First-principles data

We ran r2SCAN with HSE06 band edges on interstitial Ta in Pb2ZrTiO6 (R3m) (in the growth that favours it most, with chemical potentials relative to the elements of -5.25 eV for Ta) (remark: a lower state may be missing; the guest may have taken a host atom's site; an unsure finite-size correction; not checked against measurements) and found that its formation energy E$_{f}$ of the defect with charge +5 for a Fermi level at the top of the valence band is -7.08 eV and its energy of defect formation with the Fermi level at the gap centre is 2.62 eV.
When W on Mg's site in rutile MgF2 (P42/mnm) (with the pure elements as reservoirs) is calculated with DFT-HSE06 (remark: a hybrid suits this metal reservoir poorly; not checked against measurements), the formation energy E$_{f}$ of the defect with charge 0 for a Fermi level at the top of the valence band is 9.17 eV and the formation energy E$_{f}$ of the defect with charge -2 for a Fermi level at the top of the valence band is 27.57 eV.
We ran r2SCAN with HSE06 band edges on a F$_{i}$ center in monoclinic zirconia (optimal growth conditions for doping, F at -2.81 eV on a chemical-potential scale where the pure element is 0) (remark: a lower state may be missing; the guest may have taken a host atom's site; not checked against measurements) and found that its formation energy E$_{f}$ of the defect with charge +3 for a Fermi level at the top of the valence band is -0.99 eV and its formation energy E$_{f}$ of the defect with charge +1 for a Fermi level at the top of the valence band is 0.41 eV.
When a Gd$_{W}$ center in tungstenite (tungsten disulfide) (P6$_{3}$/mmc, #194) (at the chemical-potential limit giving the lowest formation energy, Δμ(Gd) = -6.14 eV, Δμ(W) = -2.74 eV (elemental references)) is calculated with r2SCAN+rVV10 with HSE06 band edges (remark: not converged with the cell's size; the guest's 4f shell is frozen; not checked against measurements), the formation energy E$_{f}$ of the defect with charge -1 for a Fermi level at the top of the valence band is 4.46 eV and the energy of defect formation with the Fermi level at the gap centre is 3.67 eV.
When a W$_{i}$ center in zinc selenide (optimal growth conditions for doping, W at 0 eV on a chemical-potential scale where the pure element is 0) is calculated with r2SCAN with HSE06 band edges (remark: a lower state may be missing; not checked against measurements), the formation energy E$_{f}$ of the defect with charge +2 for a Fermi level at the top of the valence band is 2.86 eV, the formation energy E$_{f}$ of the defect with charge +1 for a Fermi level at the top of the valence band is 4.30 eV, the formation energy E$_{f}$ of the defect with charge 0 for a Fermi level at the top of the valence band is 6.47 eV and the energy of defect formation with the Fermi level at the gap centre is 5.28 eV.
We ran r2SCAN with HSE06 band edges on B on O's site in YAG (Y3Al5O12) (Ia-3d) (in the growth that favours it most, with chemical potentials relative to the elements of -0.37 eV for B and -5.5 eV for O) (remark: not checked against measurements) and found that its formation energy E$_{f}$ of the defect with charge +2 for a Fermi level at the top of the valence band is -3.33 eV, its formation energy E$_{f}$ of the defect with charge 0 for a Fermi level at the top of the valence band is 5.44 eV, its formation energy E$_{f}$ of the defect with charge -1 for a Fermi level at the top of the valence band is 10.05 eV and its formation energy E$_{f}$ of the defect with charge -2 for a Fermi level at the top of the valence band is 15.62 eV.
When B on O's site in MgO (Fm-3m) (with the pure elements as reservoirs) is calculated with DFT-HSE06 (remark: not checked against measurements), the formation energy E$_{f}$ of the defect with charge -2 for a Fermi level at the top of the valence band is 21.78 eV.
We ran r2SCAN with HSE06 band edges on a Ni$_{Al}$ center in GaAl$_{7}$N$_{8}$ (Cm, #8) (ordered alloy structure, 2a position with 4 bonds to N averaging 1.90 Å in the host, growth conditions minimizing the defect formation energy, μ − μ(element) = -0.66 eV for Ni and -2.23 eV for Al) (remark: an unsure finite-size correction; not checked against measurements) and found that its formation energy E$_{f}$ of the defect with charge -3 for a Fermi level at the top of the valence band is 16.56 eV.
We ran r2SCAN+rVV10 with HSE06 band edges on Bi on As's site in zinc-blende InAs (F-43m) (in the growth that favours it most, with chemical potentials relative to the elements of 0 eV for Bi and -0.64 eV for As) (remark: not checked against measurements) and found that its formation energy E$_{f}$ of the defect with charge 0 for a Fermi level at the top of the valence band is 0.33 eV and its energy of defect formation with the Fermi level at the gap centre is 0.33 eV.
When an As$_{N}$ center in h-boron nitride (at the chemical-potential limit giving the lowest formation energy, Δμ(As) = 0 eV, Δμ(N) = -2.56 eV (elemental references)) is calculated with r2SCAN+rVV10 with HSE06 band edges (remark: not converged with the cell's size; not checked against measurements), the formation energy E$_{f}$ of the defect with charge 0 for a Fermi level at the top of the valence band is 4.21 eV, the formation energy E$_{f}$ of the defect with charge -1 for a Fermi level at the top of the valence band is 9.15 eV, the formation energy E$_{f}$ of the defect with charge -2 for a Fermi level at the top of the valence band is 14.69 eV and the energy of defect formation with the Fermi level at the gap centre is 4.21 eV.
When an Y$_{Sr}$ center in cubic strontium titanate (at the chemical-potential limit giving the lowest formation energy, Δμ(Y) = -2.81 eV, Δμ(Sr) = -2.26 eV (elemental references)) is calculated with r2SCAN with HSE06 band edges + a hydrogenic model with r2SCAN's band mass (remark: not checked against measurements), the formation energy E$_{f}$ of the defect with charge 0 for a Fermi level at the top of the valence band is 0.26 eV.
We ran r2SCAN+rVV10 with HSE06 band edges on interstitial Mo in rhombohedral Sb2Te3 (R-3m) (in the growth that favours it most, with chemical potentials relative to the elements of -0.48 eV for Mo) (remark: an unsure finite-size correction; a lower state may be missing; not checked against measurements) and found that its formation energy E$_{f}$ of the defect with charge +2 for a Fermi level at the top of the valence band is 2.02 eV, its formation energy E$_{f}$ of the defect with charge +1 for a Fermi level at the top of the valence band is 2.35 eV, its formation energy E$_{f}$ of the defect with charge 0 for a Fermi level at the top of the valence band is 2.51 eV and its energy of defect formation with the Fermi level at the gap centre is 2.45 eV.